With r2SCAN+rVV10, we obtain for Re on B's site in h-BN (P63/mmc) a closest rhenium–nitrogen distance, charge state +2 of 1.87 Å, a Re displacement from the ideal lattice site, charge state +2 of 1.18 Å, a closest rhenium–nitrogen distance, charge state +1 of 1.89 Å, a Re displacement from the ideal lattice site, charge state +1 of 1.29 Å, a closest rhenium–nitrogen distance, charge state 0 of 1.93 Å and a Re displacement from the ideal lattice site, charge state 0 of 1.41 Å.
Calculations on Re_Si in β-silicon nitride (P63/m, #176) with DD-RSH-CAM yield a closest rhenium–nitrogen distance, charge state -1 of 1.89 Å, a Re displacement from the ideal lattice site, charge state -1 of 0.39 Å, a closest rhenium–nitrogen distance, charge state -4 of 1.77 Å, a Re displacement from the ideal lattice site, charge state -4 of 0.90 Å, a closest rhenium–nitrogen distance, charge state -5 of 1.90 Å and a Re displacement from the ideal lattice site, charge state -5 of 0.80 Å.
Calculations on Re on Si's site in Si2ON2 (Cmc21) with DFT-r2SCAN yield a closest rhenium–nitrogen distance, charge state -3 of 1.67 Å, a Re displacement from the ideal lattice site, charge state -3 of 1.00 Å, a closest rhenium–nitrogen distance, charge state -4 of 1.79 Å and a Re displacement from the ideal lattice site, charge state -4 of 0.56 Å.
Calculations on Re_Al in wurtzite aluminum nitride with DFT-HSE06 yield a closest rhenium–nitrogen distance, charge state +4 of 1.81 Å, a Re displacement from the ideal lattice site, charge state +4 of 0.03 Å, a closest rhenium–nitrogen distance, charge state +3 of 1.85 Å, a Re displacement from the ideal lattice site, charge state +3 of 0.08 Å, a closest rhenium–nitrogen distance, charge state +2 of 1.91 Å and a Re displacement from the ideal lattice site, charge state +2 of 0.12 Å.